Calculated properties

trigonal GaIn2N3(10-10) surface (space group P-3m1, trigonal), 11.0 Å film by PET-OMAD-S (machine-learned potential) -> surface energy γ 1.95 J m-2
rhombohedral ordered Ga0.25Al0.75As (space group R3m, rhombohedral), neutral Ga vacancy defect (site 2 of 2), 48-atom cell by DFT-LDA -> computed widest band gap in the vicinity of the Fermi level 0.618 eV, computed occupied-unoccupied gap 0.000 eV; vs experimental value: undoped Ga0.25Al0.75As (alloy, F-43m): band gap = 2.0 eV (300 K, indirect, Schottky barrier photoresponse)